First-principles data

Within DFT (r2SCAN), the (0001) MgPt2Ga2 surface (space group P-3m1, No. 164) is found to have a workfunction of 4.90 eV.
Within DFT (r2SCAN), the (10-12) PrPdSb surface (space group P6_3/mmc, No. 194) is found to have a workfunction of 3.39 eV.